DFT results

Within r2SCAN, an O atom (bonded to 1 In, 1 Ga and 1 Zn; to 2 In, 1 Ga and 1 Zn without the defect; 2.98 Å from the defect) at an O vacancy (charge 0; the missing O was bonded to 1 In, 1 Ga and 2 Zn; nearest metals Zn at 2.1 Å, Ga at 2.2 Å, In at 2.3 Å, Zn at 2.4 Å and Zn at 3.0 Å) in low-density amorphous structure of InGaZnO4 at 4.75 grams per cubic centimetre (remark: such values missed their lab check; a learned potential made the glass; the sign means little, as η is near 1) is found to have a quadrupole coupling C_Q of ¹⁷O of 3.71 MHz and a field-gradient asymmetry η of 0.91.

A tantalum atom occupying a hafnium lattice site (Ta_Hf) in monoclinic hafnia (space group P2_1/c) (charge -1, spin 1, about C1 symmetry, nucleus: O with 3 Hf at 2.13 to 2.23 Å and 1 Ta at 2.21 Å, 2.21 Å from the atom with the most spin) was studied in r2SCAN on HSE06 geometries, where its quadrupole coupling eQVzz/h of ¹⁷O equals -0.92 MHz and its net spin on the atom (in its Voronoi cell) equals 0.077 electrons.

Within rev-vdW-DF2//r2SCAN+rVV10, the ligand transfer F* + BCl3 → Cl* + BFCl2, which hands Cl to a top Sn atom (originally bonded to 6 F) on SnF4 (001) (surface unit cell of 1.65 nm²) (remark: not checked against measurements) is found to have an adsorption energy before reaction (negative if bound) of -0.21 eV, a reaction energy (from the separated reactants to the separated products) of -0.88 eV, a reaction energy (from the separated reactants to the adsorbed products, before desorption) of -1.11 eV and a desorption energy of the gaseous product of 0.23 eV.

B1 lanthanum antimonide (r2SCAN-relaxed structure) was studied in HSE06 (remark: without dispersion, so weakly bound layers or chains may lie too far apart; its Fermi surface is small, so slight doping could change this greatly), where its ballistic conductance per area (across the (001) plane) equals 0.0360 ×10¹⁵ S/m², its ballistic conductance per area (across the (110) plane) equals 0.0375 ×10¹⁵ S/m² and its ballistic conductance per area (across the (111) plane) equals 0.0381 ×10¹⁵ S/m².